We ran r2SCAN + transition-state theory on H interstitial in an amorphous In-Zn mixed oxide (In:Zn = 5:1 by moles of metal) (174-atom sample no. 4) (remark: a learned potential made the glass; not checked against measurements) and found that its ratio of the proton's diffusivity to the deuteron's (at 100 °C) is 2.8.

We ran r2SCAN + transition-state theory on hydrogen interstitial defect in amorphous In-Ga-Zn oxide of metal composition In:Ga:Zn = 2:1:1 (171-atom sample no. 3) (remark: a learned potential made the glass; not checked against measurements) and found that its ratio of the proton's diffusivity to the deuteron's (at 100 °C) is 4.1, its ratio of the proton's diffusivity to the deuteron's (at 200 °C) is 2.6, its ratio of the proton's diffusivity to the deuteron's (at 300 °C) is 2.1 and its ratio of the proton's diffusivity to the deuteron's (at 400 °C) is 1.9.

We ran r2SCAN + transition-state theory on hydrogen interstitial defect in amorphous In-Sn-Zn oxide of metal composition In:Sn:Zn = 1:1:1 (150-atom sample no. 3) (remark: a learned potential made the glass; not checked against measurements) and found that its ratio of the proton's diffusivity to the deuteron's (at 100 °C) is 1.1, its ratio of the proton's diffusivity to the deuteron's (at 200 °C) is 1.2, its ratio of the proton's diffusivity to the deuteron's (at 300 °C) is 1.3 and its ratio of the proton's diffusivity to the deuteron's (at 400 °C) is 1.4.